Simulation summary

hybrid DFT (HSE06) gives a vacancy of Si in 3C-SiC (F-43m) (in its lowest form at each charge) (remark: the spin is unsure; not checked against measurements) a transition level above valence band (0/-1) of 1.38 eV, a pressure coefficient of the transition level's height above the valence band (0/-1) of -7 meV/GPa and a pressure coefficient of the transition level's depth below the conduction band (0/-1) of 5 meV/GPa. DD-r2SCAN gives a Ni-for-Ga substitution in wurtzite GaN (P6_3mc) (lowest-energy configuration for each charge state) (remark: not checked against measurements) a transition level above valence band (0/-1) of 1.87 eV, a pressure coefficient of the transition level's height above the valence band (0/-1) of 15 meV/GPa and a pressure coefficient of the transition level's depth below the conduction band (0/-1) of 22 meV/GPa. hybrid DFT (HSE06) predicts that Sb on Ge's site next to a vacancy of Ge in diamond-cubic Ge (Fd-3m) (net spin 1 μB at charge -2 and 0 μB at charge -3) (remark: less sure for a partly filled level; depends on the cell's size) has a transition level above valence band (-2/-3) of 0.55 eV and a transition level below conduction band (-2/-3) of 0.24 eV. hybrid DFT (HSE06) predicts that Ge on Al's site next to interstitial N in wurtzite AlN (P63mc) (in its lowest form at each charge) (remark: not checked against measurements) has a transition level above valence band (+1/0) of 1.91 eV, a pressure coefficient of the transition level's height above the valence band (+1/0) of -8 meV/GPa and a pressure coefficient of the transition level's depth below the conduction band (+1/0) of 52 meV/GPa. G0W0 from r2SCAN + r2SCAN+rVV10 relaxation energies gives an Ir-for-B substitution in h-BN (remark: spin-orbit coupling matters here, and is left out; less sure for a partly filled d or f shell; an unsure finite-size correction; the host's gap may be too narrow; not converged with the cell's size; not checked against measurements) a transition level above valence band (+2/+1) of 0.46 eV. hybrid DFT (HSE06) predicts that a vacancy of N next to a vacancy of Si in β-Si3N4 (P63/m) (in its lowest form at each charge) (remark: not checked against measurements) has a transition level above valence band (-1/-3) of 2.42 eV, a pressure coefficient of the transition level's height above the valence band (-1/-3) of 20 meV/GPa and a pressure coefficient of the transition level's depth below the conduction band (-1/-3) of -6 meV/GPa. hybrid DFT (HSE06) gives interstitial As in HfZrO4 (P21) (an ordered alloy) (remark: a lower state may be missing; the host's gap may be too narrow; this method missed its lab check) a transition level above valence band (+3/+1) of 3.09 eV, a transition level below conduction band (+3/+1) of 2.66 eV, a transition level above valence band (+1/-1) of 3.63 eV and a transition level below conduction band (+1/-1) of 2.11 eV. DD-r2SCAN gives a divacancy (V2) in diamond cubic Si (Fd-3m) (μ_tot(q = 0) = 0 μB, μ_tot(q = -1) = 1 μB) (remark: may be a broken-symmetry spin state; the spin is unsure) a transition level above valence band (0/-1) of 0.72 eV and a transition level below conduction band (0/-1) of 0.43 eV. rev-vdW-DF2 gives an adatom of Sb on free-standing monolayer 1T-ZrSe2 (remark: such values missed their lab check) a transition level above valence band (+2/+1) of -0.30 eV, a transition level below conduction band (+2/+1) of 0.76 eV and a transition level relative to the vacuum level (+2/+1) of -6.07 eV. hybrid DFT (HSE06) gives the complex formed by a vacant O site and a Mg-for-Hf substitution in ferroelectric orthorhombic HfO2 (lowest-energy configuration for each charge state) (remark: its two charges lie on unlike sites or axes; not checked against measurements) a transition level above valence band (-1/-2) of 4.63 eV, a pressure coefficient of the transition level's height above the valence band (-1/-2) of -8 meV/GPa and a pressure coefficient of the transition level's depth below the conduction band (-1/-2) of 17 meV/GPa. DFT (r2SCAN) gives a Ru-for-Zr substitution in monoclinic O2Zr (P2_1/c) (μ_tot(q = +2) = 2 μB, μ_tot(q = +1) = 3 μB) (remark: the spin is unsure; the host itself traps this carrier about as well; this method missed its lab check) a transition level above valence band (+2/+1) of 0.17 eV and a transition level below conduction band (+2/+1) of 3.99 eV. DD-RSH-CAM gives a Be-for-Al substitution in normal spinel Al2MgO4 (remark: a lower state may be missing; the host's gap may be too wide; this method missed its lab check) a transition level above valence band (+1/0) of 2.65 eV, a transition level below conduction band (+1/0) of 6.59 eV, a transition level above valence band (0/-1) of 3.12 eV and a transition level below conduction band (0/-1) of 6.12 eV. DD-RSH-CAM + a hydrogenic model with r2SCAN's band mass gives an interstitial Na atom in α-Ga2O3 (remark: a lower state may be missing; the host's gap may be too wide; this method missed its lab check) a transition level above valence band (+1/0) of 5.87 eV and a transition level below conduction band (+1/0) of 0.02 eV. DD-RSH-CAM + a hydrogenic model with r2SCAN's band mass predicts that an interstitial Na atom in tetragonal rutile O2Sn (remark: a lower state may be missing; the host's gap may be too wide; this method missed its lab check) has a transition level above valence band (+1/0) of 4.12 eV and a transition level below conduction band (+1/0) of 0.03 eV. hybrid DFT (HSE06) gives a Zr-for-Mg substitution in rock salt MgO (remark: less sure for a partly filled d or f shell; the host's gap may be too narrow) a transition level above valence band (+2/+1) of 4.89 eV, a transition level below conduction band (+2/+1) of 1.65 eV, a transition level above valence band (+1/0) of 5.86 eV and a transition level below conduction band (+1/0) of 0.68 eV. G0W0 from r2SCAN + r2SCAN relaxation energies predicts that an interstitial Si atom in zinc blende AlP (remark: a lower state may be missing; a charge may not be stable; not converged with the cell's size; not checked against measurements) has a transition level above valence band (+2/+1) of 1.55 eV and a transition level above valence band (+1/0) of 1.74 eV.